Computed values

compound & symmetry & functional & remark & bulk modulus [GPa] \\
\hline
monoclinic Cs2Te5 & #12 & PET-OMAD-S (machine-learned potential) & - & 17 \\
tetragonal InLa2Zn3Al4 & #115 & PET-MAD-S 1.6 (machine-learned potential) & - & 75 \\
ScInAl2N4 & P2/m & PET-MAD-S 1.6 (machine-learned potential) & - & 227 \\
orthorhombic GaIn4P2As3 & #44 & GGA-PBEsol & - & 62 \\
Hf3NbN4 & Pmm2 & SevenNet-0 (machine-learned potential) & - & 275 \\
cubic Sc4Sb3Se & #221 & DFT-LDA & - & 82 \\
Pb2AlTaO6 & Fm-3m & SevenNet-0 (machine-learned potential) & - & 175 \\
rhombohedral SrMgCu2 & #166 & HSE & - & 37 \\
BaSrOsH6 & F-43m & PET-OMat-S+D3(BJ) (machine-learned potential) & - & 47 \\
rhombohedral BaPt3 & #166 & PET-OMat-S (machine-learned potential) & - & 72 \\
monoclinic Ca6SeS4 & #12 & MACE-MPA-0+D3(BJ) (machine-learned potential) & - & 49 \\
LaYSc2Au4In4 & C2/m & PET-OMAD-S (machine-learned potential) & - & 81 \\
tetragonal MgNa2SiSe4 & #121 & GGA-PBEsol & - & 33 \\
tetragonal Ti2Pt & #139 & GGA-PBEsol & - & 177 \\
trigonal In2Ga4PBi5 & #156 & GGA-PBEsol & - & 43 \\
tetragonal LaAgN & #129 & HSE & - & 89 \\
tetragonal PtV2Si2 & #127 & GGA-PBEsol & - & 208 \\
CoNiGe2Si2 & R-3m & GGA-PBEsol & - & 153 \\
rhombohedral NbAl2C2 & #166 & GGA-PBEsol & - & 176 \\
tetragonal aluminum monoxycarbide (Al2CO) & #122 & PET-OMAD-S (machine-learned potential) & - & 158 \\
tetragonal CoPt2Fe2 & #107 & GGA-PBEsol & - & 231 \\
tetragonal BaCaAg2Te2F2 & #99 & PET-MAD-S 1.6 (machine-learned potential) & - & 51 \\
rhombohedral InGa5Al2As8 & #160 & GGA-PBEsol & - & 68 \\
trigonal YScCu2O4 & #164 & GGA-PBEsol & - & 136 \\
monoclinic indium selenoiodide (InSeI) & #12 & rVV10 & doubtful: it relaxed to a cell whose proportions differ from the given one's by over 8% & 19 \\
KBiSSe & R3m & GGA-PBEsol & - & 38 \\
orthorhombic Li2CdSiSe2Te2 & #42 & PET-MAD-S 1.6+D3(BJ) (machine-learned potential) & - & 34 \\
CsScCdBr6 & P312 & GGA-PBEsol & - & 14 \\
antiperovskite Mg3NBi & - & PET-OMat-S+D3(BJ) (machine-learned potential) & - & 79 \\
tetragonal EuAgTeF & #129 & SevenNet-0 (machine-learned potential) & - & 53 \\
tetragonal CaZrPt2 & #123 & GGA-PBEsol & - & 103 \\
monoclinic Na2Cu2ZrTe4 & #12 & SevenNet-0 (machine-learned potential) & - & 33 \\